SOGGA gives TiAl3Cu12 [Fmm2] a computed band gap of 0.00 eV.
DFT (PBEsol) gives HgZnS2 (010) [Cm] (7.9-Å-thick slab) a computed band gap of 1.36 eV.